Calculated properties

Task: estimate the PBEsol ΔSCF on r2SCAN+rVV10 geometries result for a surface Si atom (bonded to 3 Si, and to C of the adsorbate; 0.4 Å below the adsorbate-free surface's top heavy atom) beside intact adsorbed hexafluoroacetylacetone (enol) on Si(100)-p(2×2) (clean, buckled dimers) (θ = 0.85 nm⁻²) (remark: its lab check passed, but had no case like this).
Answer: Si 2p3/2 core-level binding energy (CLBE, from the surface's pre-adsorption vacuum level, aligned to one measured peak) 104.63 eV and Si 2p3/2 CLS relative to the substrate component 0.29 eV